1. aluminum monophosphide in P4₂/mnm, -3% uniaxial strain along [001]: DFT (PBEsol) (remark: without LO-TO splitting) highest zone-center phonon frequency 472 cm-1
2. NdIr₂ in Fd-3m: PBEsol+SOC net magnetic moment 0.98 μB/atom; vs experiment: saturation moment per atom = 0.533 μB (MgCu2 type, 0 K)
3. cinnabar-type mercury monoxide, +3% biaxial strain in the (11-20) plane: r2SCAN+D3(BJ) energy relative to the unstrained cell 6.064 meV/atom, mean in-plane stress, positive in tension 1.942 GPa
4. InAlN₂ in Pmc2₁, -1.6% biaxial strain in the (010) plane: HSE06 hybrid DFT calculated smallest direct gap 2.581 eV; vs experiment: Al0.5In0.5N (alloy, wurtzite, P63mc): optical gap = 2.56 eV (film, sputtered on sapphire, degenerate n-type 10^20-10^21 cm-3, Burstein-Moss shifted)
5. MgPb4Te4Se in C2/m: DFT (PBEsol) bulk modulus 47 GPa
6. CaLaGa₂Si₂ in P-3m1: HSE06 hybrid DFT calculated band gap 0.00 eV
7. MgZnPb₂As₄ in I-4, +2.4% uniaxial strain along [100]: r2SCAN meta-GGA volume 28.1 Å³/atom
8. dinitrogen oxide in Pnma: rVV10 (remark: without LO-TO splitting) highest zone-center phonon frequency 2228 cm-1